Calculated properties

DFT-PBEsol gives the (11-20) surface plane of GaVC2 in R3m, no. 160 (8.2 Å thick layer) an E_vac − E_VBM of 4.48 eV.

PBE+D3(BJ) gives the (100) surface plane of Ag2InAlSe4 in I-4, no. 82 (15.0 Å thick layer) an E_vac − E_VBM of 5.74 eV.

HSE06@PBE gives a (11-20) film of MgZnSe2 (about 8 Å thick) an E_vac − E_VBM of 6.70 eV.

DFT-PBE predicts that the (10-10) surface of PbCdTe2 in R-3m (6.5 Å film) has an E_vac − E_VBM of 4.74 eV.

PBE0@PBE predicts that a (110) film of InAs (about 9 Å thick, with N for the outermost As) has an E_vac − E_VBM of 5.58 eV.

DFT-PBE predicts that the (010) surface plane of brookite TiO2 (4.6 Å thick layer) has an E_vac − E_VBM of 8.08 eV. Measurements on TiO2 (anatase, I41/amd) find an ionisation energy of 7.3 eV (valence band maximum relative to vacuum).

PBE+D3(BJ) gives a sheet of Bi2Sb4Te9 in Cm (1 layer) an E_vac − E_VBM of 5.05 eV.

DFT-PBE gives the (11-20) surface plane of InAlN2 in P3m1, no. 156 (10.0 Å thick layer) an E_vac − E_VBM of 5.29 eV.